First-principles data

diamond cubic Si (space group Fd-3m), Sn on Si's site next to Zn on Si's site, charge -1, spin 1/2, about C3v symmetry, nucleus: Si with 3 Si at 2.34 to 2.35 Å and 1 Sn at 2.53 Å, 2.53 Å from the atom with the most spin, mean of 3 alike; DD-PBE0 on HSE06 geometries (remark: the isotropic part lacks core polarization); isotropic ²⁹Si hyperfine coupling a -3.91 MHz; axial ²⁹Si hyperfine coupling b (A∥ = a + 2b) -3.71 MHz
4H-silicon carbide (space group P6_3mc, No. 186), Mn substituting for Si, 4H polytype, charge 0, spin 3/2, on the hexagonal site of Si, about C3v symmetry, nucleus: Si with 4 C at 1.87 to 1.89 Å, 3.12 Å from the atom with the most spin, mean of 3 alike; DD-PBE0 on HSE06 geometries (remark: may be spin-contaminated; the isotropic part lacks core polarization); isotropic ²⁹Si hyperfine coupling a -14.6 MHz; axial ²⁹Si hyperfine coupling b (A∥ = a + 2b) -1.07 MHz
β-silicon nitride, N vacancy neighboring a Si vacancy, charge 0, spin 1/2, on the N site with 3 Si at a mean 1.73 Å, about Cs symmetry, nucleus: Si with 4 N at 1.63 to 1.77 Å, 4.28 Å from the atom with the most spin, mean of 2 alike; HSE06 (remark: the isotropic part lacks core polarization); isotropic ²⁹Si hyperfine coupling a 1.66 MHz; axial ²⁹Si hyperfine coupling b (A∥ = a + 2b) -0.42 MHz